Computed values

IrPt2B3 in C2/m | r²SCAN | density 14.93 g cm⁻³ | energy relative to competing phases 72 meV/atom | energy of cohesion 6.33 eV atom⁻¹ | density of states at the Fermi energy 0.43 per eV per atom
RbFeS2 in C2/c | r2SCAN+rVV10 | density 3.27 g cm⁻³ | energy of cohesion 4.03 eV atom⁻¹; vs observed: density 3.21 g/cm³ (X-ray density, X-ray diffraction)
C2H2I2 in P21/c | r2SCAN+rVV10 | density 3.73 g cm⁻³ | energy relative to competing phases 346 meV/atom | energy of cohesion 3.59 eV atom⁻¹
CaV2O6 (calcium metavanadate) in C2/m | r2SCAN+rVV10 | density 3.27 g cm⁻³ | energy of cohesion 6.08 eV atom⁻¹
Y2SeS2 in Immm | r²SCAN | density 3.85 g cm⁻³ | energy relative to competing phases -1 meV/atom | energy of cohesion 5.67 eV atom⁻¹
YNi2ScO6 in R3 | r²SCAN | density 5.53 g cm⁻³ | energy relative to competing phases 69 meV/atom | energy of cohesion 5.87 eV atom⁻¹
Ba2SrHg2 in P4/mbm | r²SCAN | density 6.25 g cm⁻³ | energy relative to competing phases 32 meV/atom | energy of cohesion 1.82 eV atom⁻¹ | density of states at the Fermi energy 0.93 per eV per atom
InTeI in Pmn21 | r2SCAN+rVV10 | density 5.22 g cm⁻³ | energy relative to competing phases -22 meV/atom | energy of cohesion 2.73 eV atom⁻¹; vs observed: InTeI (monoclinic, P21/c): density 5.07 g/cm³ (experimental density, not X-ray)
CsHg2I5 in I4/mcm | r2SCAN+rVV10 | density 5.35 g cm⁻³ | energy relative to competing phases 63 meV/atom | energy of cohesion 1.84 eV atom⁻¹
K2Ta2WO9 in P31m | r²SCAN | density 6.85 g cm⁻³ | energy relative to competing phases 21 meV/atom | energy of cohesion 6.41 eV atom⁻¹
Hf4C2NCl2 in P-3m1 | r2SCAN+rVV10 | density 10.13 g cm⁻³ | energy relative to competing phases 35 meV/atom | energy of cohesion 7.16 eV atom⁻¹ | density of states at the Fermi energy 0.27 per eV per atom
HoNbC2 in Fd-3m | r²SCAN | density 8.95 g cm⁻³ | energy relative to competing phases -8 meV/atom | density of states at the Fermi energy 0.15 per eV per atom
BaPdP in P-6m2 | optB86b-vdW | density 6.32 g cm⁻³ | energy relative to competing phases 35 meV/atom | density of states at the Fermi energy 0.48 per eV per atom
Li2Si5O11 in C2 | r2SCAN+rVV10 | density 2.28 g cm⁻³ | energy of cohesion 6.19 eV atom⁻¹
Ta2V3Ga in R-3m | r²SCAN | density 10.84 g cm⁻³ | energy relative to competing phases 35 meV/atom | energy of cohesion 5.65 eV atom⁻¹ | density of states at the Fermi energy 0.99 per eV per atom
RbBaAs in P-62m | r2SCAN+rVV10 | density 4.39 g cm⁻³ | energy relative to competing phases 68 meV/atom | energy of cohesion 2.97 eV atom⁻¹